Relaxed structures from a DFT study of the reaction Zn(CH3)2(g) → ZnCH3* + CH3* (dissociative adsorption; ZnCH3 goes to the P atom and CH3 to the Ga atom) at two bonded surface atoms (bare Ga and bare P) on clean GaP(110)

They can include metastable forms, forms that only their symmetry keeps from distorting, and reference structures, such as a clean host or a free molecule. Many lattices were held, and may come from another functional. Learned potentials proposed many of the starting structures, and made any amorphous part.

A slab (2 C, 30 Ga, 18 H, 30 P and 1 Zn atoms), relaxed in r2SCAN+rVV10 with the first 24 atoms held:
81
Lattice="11.5332 0 0 0 10.8736 0 0 0 25" pbc="T T F"
H 1.922 3.625 6
H 5.767 3.625 6
H 9.611 3.625 6
H 1.922 9.062 6
H 5.767 9.062 6
H 9.611 9.062 6
H 0 0.534 6.114
H 3.844 0.534 6.114
H 7.689 0.534 6.114
H 0 5.97 6.114
H 3.844 5.97 6.114
H 7.689 5.97 6.114
P 0 1.359 7.282
P 3.844 1.359 7.282
P 7.689 1.359 7.282
Ga 1.922 2.718 7.282
Ga 5.767 2.718 7.282
Ga 9.611 2.718 7.282
P 0 6.796 7.282
P 3.844 6.796 7.282
P 7.689 6.796 7.282
Ga 1.922 8.155 7.282
Ga 5.767 8.155 7.282
Ga 9.611 8.155 7.282
P 1.923 4.012 9.219
P 5.764 4.005 9.231
P 9.609 4.021 9.208
Ga 0.004 5.371 9.174
Ga 3.848 5.372 9.179
Ga 7.678 5.372 9.178
P 5.763 9.449 9.218
P 9.61 9.446 9.222
P 1.925 9.451 9.216
Ga 0 10.807 9.178
Ga 3.845 10.814 9.179
Ga 7.686 10.805 9.167
P 3.842 1.281 11.12
P 7.681 1.301 11.086
P 11.531 1.284 11.12
Ga 1.925 2.649 11.121
Ga 9.612 2.653 11.099
P 0.01 6.713 11.115
P 3.842 6.702 11.132
P 7.678 6.706 11.13
Ga 1.928 8.084 11.112
Ga 5.759 8.078 11.114
Ga 9.61 8.061 11.11
Ga 5.749 2.663 11.159
P 9.604 4.072 13.001
P 1.93 9.475 13.026
P 5.75 9.473 13.035
P 9.607 9.456 13.029
Ga 7.679 10.808 13.002
P 5.757 3.948 13.119
P 1.926 4.002 13.065
Ga 0.021 5.39 13.095
Ga 3.87 5.356 13.114
Ga 7.622 5.372 13.117
Ga 11.53 10.813 13.086
Ga 3.845 10.869 13.122
Ga 9.704 2.344 14.496
Ga 1.911 7.729 14.539
Ga 1.956 2.244 14.597
Ga 5.746 7.723 14.554
Ga 9.601 7.713 14.565
P 7.685 1.295 14.939
Ga 5.618 2.647 15.127
P 3.826 6.594 15.149
P 11.531 6.579 15.147
P 3.841 1.097 15.183
P 11.522 1.131 15.155
P 7.672 6.595 15.159
Zn 8.606 10.615 16.282
C 5.817 3.655 16.805
H 6.766 4.195 16.828
H 5.005 4.378 16.907
H 10.282 8.863 17.068
C 9.365 9.307 17.468
H 5.776 2.953 17.642
H 8.659 8.509 17.705
H 9.64 9.823 18.394

A slab (2 C, 30 Ga, 18 H, 30 P and 1 Zn atoms), relaxed in r2SCAN+rVV10 with the first 24 atoms held:
81
Lattice="11.5332 0 0 0 10.8736 0 0 0 25" pbc="T T F"
H 1.922 3.625 6
H 5.767 3.625 6
H 9.611 3.625 6
H 1.922 9.062 6
H 5.767 9.062 6
H 9.611 9.062 6
H 0 0.534 6.114
H 3.844 0.534 6.114
H 7.689 0.534 6.114
H 0 5.97 6.114
H 3.844 5.97 6.114
H 7.689 5.97 6.114
P 0 1.359 7.282
P 3.844 1.359 7.282
P 7.689 1.359 7.282
Ga 1.922 2.718 7.282
Ga 5.767 2.718 7.282
Ga 9.611 2.718 7.282
P 0 6.796 7.282
P 3.844 6.796 7.282
P 7.689 6.796 7.282
Ga 1.922 8.155 7.282
Ga 5.767 8.155 7.282
Ga 9.611 8.155 7.282
P 1.922 4.011 9.217
P 5.767 4.017 9.211
P 9.612 4.011 9.218
Ga 0 5.374 9.18
Ga 3.842 5.375 9.18
Ga 7.691 5.375 9.18
P 5.767 9.445 9.219
P 1.922 9.451 9.218
P 9.612 9.451 9.218
Ga 0 10.808 9.177
Ga 3.849 10.806 9.176
Ga 7.687 10.807 9.177
P 0.001 1.267 11.128
P 3.848 1.274 11.123
P 7.688 1.273 11.124
Ga 1.922 2.637 11.11
Ga 5.769 2.646 11.102
Ga 9.614 2.639 11.112
P 0.001 6.718 11.124
P 3.842 6.721 11.12
P 7.693 6.721 11.12
Ga 1.923 8.087 11.118
Ga 5.767 8.085 11.125
Ga 9.612 8.088 11.118
P 1.926 4.025 13.024
P 9.607 4.028 13.027
P 5.769 4.068 12.995
Ga 0 5.38 13.101
Ga 3.837 5.412 13.11
Ga 7.696 5.419 13.116
P 5.768 9.416 13.059
P 1.93 9.453 13.061
P 9.607 9.455 13.06
Ga 0.002 10.809 13.114
Ga 3.869 10.8 13.093
Ga 7.669 10.803 13.098
Ga 5.779 2.348 14.505
Ga 1.897 2.304 14.564
Ga 9.635 2.301 14.561
Ga 1.929 7.686 14.575
Ga 9.605 7.69 14.577
Ga 5.762 7.823 14.804
P 3.865 1.199 15.115
P 7.679 1.19 15.129
P 0.002 1.137 15.175
P 3.836 6.54 15.167
P -0.001 6.556 15.158
P 7.694 6.553 15.174
H 6.609 9.493 16.047
H 4.749 9.341 16.111
C 5.703 9.36 16.645
Zn 5.593 0.372 17.281
H 5.79 8.608 17.427
H 5.933 2.848 17.734
C 5.559 2.001 18.317
H 4.534 2.229 18.623
H 6.178 1.914 19.214

A slab (2 C, 30 Ga, 18 H, 30 P and 1 Zn atoms), relaxed in r2SCAN+rVV10 with the first 24 atoms held:
81
Lattice="11.5332 0 0 0 10.8736 0 0 0 25" pbc="T T F"
H 1.922 3.625 6
H 5.767 3.625 6
H 9.611 3.625 6
H 1.922 9.062 6
H 5.767 9.062 6
H 9.611 9.062 6
H 0 0.534 6.114
H 3.844 0.534 6.114
H 7.689 0.534 6.114
H 0 5.97 6.114
H 3.844 5.97 6.114
H 7.689 5.97 6.114
P 0 1.359 7.282
P 3.844 1.359 7.282
P 7.689 1.359 7.282
Ga 1.922 2.718 7.282
Ga 5.767 2.718 7.282
Ga 9.611 2.718 7.282
P 0 6.796 7.282
P 3.844 6.796 7.282
P 7.689 6.796 7.282
Ga 1.922 8.155 7.282
Ga 5.767 8.155 7.282
Ga 9.611 8.155 7.282
P 1.924 4.012 9.219
P 5.765 4.005 9.231
P 9.61 4.021 9.209
Ga 0.004 5.371 9.174
Ga 3.849 5.372 9.179
Ga 7.679 5.372 9.179
P 5.764 9.449 9.218
P 9.61 9.446 9.221
P 1.925 9.451 9.215
Ga 0 10.807 9.179
Ga 3.845 10.814 9.179
Ga 7.686 10.806 9.168
P 3.843 1.282 11.12
P 7.682 1.3 11.089
P 11.532 1.284 11.121
Ga 1.926 2.65 11.121
Ga 9.613 2.653 11.1
P 0.011 6.714 11.115
P 3.843 6.702 11.131
P 7.679 6.706 11.13
Ga 1.928 8.084 11.111
Ga 5.76 8.078 11.113
Ga 9.61 8.063 11.11
Ga 5.751 2.662 11.159
P 9.606 4.072 13.002
P 1.932 9.477 13.025
P 5.751 9.473 13.034
P 9.61 9.456 13.03
Ga 7.681 10.805 13.005
P 5.759 3.95 13.117
P 1.928 4.004 13.065
Ga 0.023 5.391 13.095
Ga 3.872 5.357 13.114
Ga 7.625 5.373 13.117
Ga 0 10.813 13.087
Ga 3.847 10.871 13.122
Ga 9.706 2.343 14.498
Ga 1.918 7.731 14.537
Ga 1.957 2.245 14.597
Ga 5.751 7.723 14.552
Ga 9.609 7.712 14.565
P 7.684 1.3 14.937
Ga 5.619 2.648 15.123
P 0.004 6.58 15.148
P 3.831 6.595 15.149
P 3.843 1.098 15.183
P 11.525 1.131 15.156
P 7.678 6.597 15.157
Zn 8.573 10.63 16.31
C 5.821 3.658 16.798
H 6.769 4.199 16.818
H 5.008 4.38 16.902
H 10.254 8.898 17.105
C 9.32 9.316 17.495
H 5.783 2.958 17.638
H 8.624 8.5 17.698
H 9.563 9.817 18.438

A slab (2 C, 30 Ga, 18 H, 30 P and 1 Zn atoms), relaxed in r2SCAN+rVV10 with the first 24 atoms held:
81
Lattice="11.5332 0 0 0 10.8736 0 0 0 25" pbc="T T F"
H 1.922 3.625 6
H 5.767 3.625 6
H 9.611 3.625 6
H 1.922 9.062 6
H 5.767 9.062 6
H 9.611 9.062 6
H 0 0.534 6.114
H 3.844 0.534 6.114
H 7.689 0.534 6.114
H 0 5.97 6.114
H 3.844 5.97 6.114
H 7.689 5.97 6.114
P 0 1.359 7.282
P 3.844 1.359 7.282
P 7.689 1.359 7.282
Ga 1.922 2.718 7.282
Ga 5.767 2.718 7.282
Ga 9.611 2.718 7.282
P 0 6.796 7.282
P 3.844 6.796 7.282
P 7.689 6.796 7.282
Ga 1.922 8.155 7.282
Ga 5.767 8.155 7.282
Ga 9.611 8.155 7.282
P 1.924 4.021 9.208
P 5.769 4.004 9.231
P 9.61 4.013 9.218
Ga 3.855 5.372 9.178
Ga 7.684 5.372 9.179
Ga 11.53 5.371 9.174
P 1.923 9.447 9.221
P 5.77 9.449 9.218
P 9.608 9.451 9.215
Ga 0 10.808 9.178
Ga 3.847 10.806 9.167
Ga 7.688 10.814 9.179
P 0.001 1.285 11.12
P 3.85 1.3 11.088
P 7.69 1.281 11.12
Ga 9.606 2.65 11.12
Ga 1.92 2.653 11.099
P 3.855 6.706 11.13
P 7.691 6.702 11.132
P 11.523 6.715 11.114
Ga 1.924 8.063 11.111
Ga 5.774 8.079 11.114
Ga 9.605 8.084 11.111
Ga 5.782 2.662 11.161
P 1.925 4.073 13
P 1.924 9.458 13.031
P 5.781 9.473 13.035
P 9.601 9.476 13.025
Ga 3.853 10.809 13.006
P 5.773 3.95 13.118
P 9.604 4.003 13.065
Ga 3.907 5.373 13.116
Ga 7.659 5.357 13.114
Ga 11.509 5.392 13.093
Ga 0 10.814 13.086
Ga 7.686 10.87 13.123
Ga 1.825 2.347 14.498
Ga 9.61 7.73 14.537
Ga 9.575 2.245 14.597
Ga 1.918 7.714 14.565
Ga 5.776 7.722 14.553
P 3.849 1.305 14.938
Ga 5.914 2.653 15.127
P 11.524 6.58 15.147
P 0.008 1.132 15.155
P 7.689 1.099 15.183
P 3.849 6.596 15.156
P 7.697 6.593 15.15
Zn 2.951 10.636 16.306
C 5.727 3.656 16.808
H 4.817 4.259 16.811
H 6.583 4.321 16.945
H 1.229 8.958 17.119
C 2.194 9.321 17.485
H 5.695 2.943 17.637
H 2.859 8.47 17.643
H 2.01 9.804 18.45

A slab (2 C, 30 Ga, 18 H, 30 P and 1 Zn atoms), relaxed in r2SCAN+rVV10 with the first 24 atoms held:
81
Lattice="11.5332 0 0 0 10.8736 0 0 0 25" pbc="T T F"
H 1.922 3.625 6
H 5.767 3.625 6
H 9.611 3.625 6
H 1.922 9.062 6
H 5.767 9.062 6
H 9.611 9.062 6
H 0 0.534 6.114
H 3.844 0.534 6.114
H 7.689 0.534 6.114
H 0 5.97 6.114
H 3.844 5.97 6.114
H 7.689 5.97 6.114
P 0 1.359 7.282
P 3.844 1.359 7.282
P 7.689 1.359 7.282
Ga 1.922 2.718 7.282
Ga 5.767 2.718 7.282
Ga 9.611 2.718 7.282
P 0 6.796 7.282
P 3.844 6.796 7.282
P 7.689 6.796 7.282
Ga 1.922 8.155 7.282
Ga 5.767 8.155 7.282
Ga 9.611 8.155 7.282
P 1.923 4.021 9.208
P 5.768 4.005 9.231
P 9.609 4.012 9.219
Ga 3.854 5.371 9.178
Ga 7.684 5.371 9.178
Ga 11.529 5.371 9.173
P 1.923 9.445 9.221
P 5.769 9.448 9.218
P 9.607 9.451 9.215
Ga -0.001 10.807 9.178
Ga 3.846 10.805 9.166
Ga 7.688 10.813 9.179
P 0 1.284 11.12
P 3.849 1.3 11.085
P 7.688 1.281 11.119
Ga 9.606 2.648 11.12
Ga 1.919 2.653 11.098
P 3.853 6.704 11.13
P 7.689 6.701 11.131
P 11.521 6.713 11.114
Ga 1.922 8.061 11.11
Ga 5.772 8.076 11.112
Ga 9.604 8.082 11.11
Ga 5.781 2.662 11.159
P 1.925 4.071 13.001
P 1.922 9.453 13.03
P 5.78 9.472 13.032
P 9.6 9.475 13.022
Ga 3.85 10.804 12.998
P 5.772 3.946 13.119
P 9.603 4.002 13.064
Ga 3.907 5.371 13.117
Ga 7.658 5.354 13.111
Ga 11.508 5.39 13.094
Ga 0 10.812 13.085
Ga 7.685 10.868 13.119
Ga 1.826 2.341 14.497
Ga 5.78 7.721 14.549
Ga 9.611 7.729 14.532
Ga 9.575 2.242 14.594
Ga 1.921 7.709 14.567
P 3.846 1.292 14.935
Ga 5.912 2.642 15.125
P 7.699 6.592 15.147
P 11.524 6.579 15.147
P 0.007 1.129 15.154
P 7.691 1.094 15.181
P 3.854 6.594 15.157
Zn 2.941 10.603 16.279
C 5.719 3.639 16.809
H 4.8 4.228 16.816
H 6.566 4.315 16.946
H 1.244 8.889 17.096
C 2.187 9.299 17.472
H 5.698 2.923 17.635
H 2.875 8.476 17.677
H 1.959 9.811 18.414

A slab (2 C, 30 Ga, 18 H, 30 P and 1 Zn atoms), relaxed in r2SCAN+rVV10 with the first 24 atoms held:
81
Lattice="11.5332 0 0 0 10.8736 0 0 0 25" pbc="T T F"
H 1.922 3.625 6
H 5.767 3.625 6
H 9.611 3.625 6
H 1.922 9.062 6
H 5.767 9.062 6
H 9.611 9.062 6
H 0 0.534 6.114
H 3.844 0.534 6.114
H 7.689 0.534 6.114
H 0 5.97 6.114
H 3.844 5.97 6.114
H 7.689 5.97 6.114
P 0 1.359 7.282
P 3.844 1.359 7.282
P 7.689 1.359 7.282
Ga 1.922 2.718 7.282
Ga 5.767 2.718 7.282
Ga 9.611 2.718 7.282
P 0 6.796 7.282
P 3.844 6.796 7.282
P 7.689 6.796 7.282
Ga 1.922 8.155 7.282
Ga 5.767 8.155 7.282
Ga 9.611 8.155 7.282
P 1.924 4.021 9.208
P 5.769 4.005 9.231
P 9.61 4.012 9.218
Ga 3.854 5.371 9.178
Ga 7.685 5.371 9.178
Ga 11.529 5.37 9.173
P 1.923 9.446 9.221
P 5.77 9.449 9.218
P 9.608 9.451 9.215
Ga 0 10.807 9.178
Ga 3.847 10.805 9.166
Ga 7.688 10.814 9.179
P 0.002 1.284 11.12
P 3.851 1.3 11.086
P 7.69 1.281 11.119
Ga 9.607 2.648 11.12
Ga 1.921 2.653 11.099
P 3.854 6.705 11.13
P 7.69 6.701 11.131
P 11.523 6.713 11.113
Ga 1.923 8.061 11.11
Ga 5.773 8.077 11.112
Ga 9.605 8.083 11.11
Ga 5.782 2.662 11.16
P 1.927 4.072 13.001
P 1.923 9.454 13.029
P 5.782 9.472 13.032
P 9.602 9.475 13.023
Ga 3.852 10.806 13.001
P 5.772 3.946 13.119
P 9.604 4.002 13.064
Ga 3.908 5.373 13.118
Ga 7.658 5.354 13.112
Ga 11.509 5.391 13.093
Ga 0.001 10.812 13.085
Ga 7.687 10.868 13.12
Ga 1.83 2.343 14.496
Ga 9.613 7.729 14.534
Ga 9.577 2.243 14.594
Ga 1.923 7.712 14.569
Ga 5.78 7.722 14.55
P 3.846 1.29 14.94
Ga 5.915 2.643 15.127
P 7.701 6.593 15.147
P 11.526 6.578 15.145
P 0.01 1.131 15.153
P 7.693 1.094 15.182
P 3.854 6.596 15.159
Zn 2.914 10.608 16.275
C 5.714 3.643 16.808
H 4.777 4.204 16.824
H 6.541 4.346 16.931
H 1.199 8.895 17.059
C 2.134 9.305 17.454
H 5.726 2.932 17.639
H 2.817 8.483 17.677
H 1.886 9.82 18.388

A slab (2 C, 30 Ga, 18 H, 30 P and 1 Zn atoms), relaxed in r2SCAN+rVV10 with the first 24 atoms held:
81
Lattice="11.5332 0 0 0 10.8736 0 0 0 25" pbc="T T F"
H 1.922 3.625 6
H 5.767 3.625 6
H 9.611 3.625 6
H 1.922 9.062 6
H 5.767 9.062 6
H 9.611 9.062 6
H 0 0.534 6.114
H 3.844 0.534 6.114
H 7.689 0.534 6.114
H 0 5.97 6.114
H 3.844 5.97 6.114
H 7.689 5.97 6.114
P 0 1.359 7.282
P 3.844 1.359 7.282
P 7.689 1.359 7.282
Ga 1.922 2.718 7.282
Ga 5.767 2.718 7.282
Ga 9.611 2.718 7.282
P 0 6.796 7.282
P 3.844 6.796 7.282
P 7.689 6.796 7.282
Ga 1.922 8.155 7.282
Ga 5.767 8.155 7.282
Ga 9.611 8.155 7.282
P 1.923 4.022 9.208
P 5.768 4.005 9.231
P 9.61 4.013 9.219
Ga 3.854 5.372 9.179
Ga 7.684 5.372 9.179
Ga 11.529 5.372 9.174
P 1.923 9.446 9.222
P 5.769 9.449 9.218
P 9.608 9.451 9.215
Ga 0 10.807 9.178
Ga 3.846 10.805 9.166
Ga 7.688 10.814 9.179
P 0.001 1.285 11.12
P 3.849 1.301 11.086
P 7.689 1.282 11.119
Ga 9.607 2.65 11.121
Ga 1.919 2.655 11.098
P 3.854 6.706 11.131
P 7.69 6.702 11.131
P 11.522 6.714 11.114
Ga 1.923 8.062 11.112
Ga 5.773 8.078 11.113
Ga 9.605 8.084 11.11
Ga 5.781 2.662 11.16
P 1.926 4.073 13.001
P 1.924 9.455 13.032
P 5.78 9.475 13.032
P 9.602 9.478 13.022
Ga 3.851 10.808 13.002
P 5.772 3.947 13.118
P 9.604 4.004 13.066
Ga 3.908 5.373 13.118
Ga 7.657 5.355 13.113
Ga 11.508 5.392 13.094
Ga 0.002 10.814 13.086
Ga 7.686 10.87 13.12
Ga 1.827 2.345 14.497
Ga 5.778 7.724 14.548
Ga 9.612 7.732 14.532
Ga 9.575 2.244 14.595
Ga 1.922 7.713 14.571
P 3.845 1.294 14.941
Ga 5.912 2.644 15.126
P 7.7 6.597 15.146
P 11.524 6.581 15.147
P 0.009 1.132 15.155
P 7.69 1.095 15.182
P 3.854 6.596 15.158
Zn 2.934 10.605 16.283
C 5.721 3.654 16.801
H 4.765 4.18 16.838
H 6.524 4.391 16.885
H 1.218 8.904 17.083
C 2.167 9.296 17.463
H 5.786 2.959 17.642
H 2.845 8.462 17.658
H 1.948 9.799 18.41
